crystal	system	theory	Mo–O_LG distance (LG: leaving group) [Å]	magnitude of the imaginary vibrational frequency [1/cm]
third TS in the Mo-O bond-breaking reaction between HF2⁻(aq) and the MoO3 model cluster MoO2(OH)-OMoO2OH	6 further explicit waters, etchant at 1 mol/L, a path on which the metal first binds the new group; at this point: Mo-O breaks	B3LYP-D4/C-PCM	3.322	42